Computed values

Calculations on monoclinic Hf3Ta2NbC6 (space group C2/m, no. 12) (biaxial ε∥ = -2%, (001) plane) with DFT-PBE yield a volume of 11 Å³ per atom.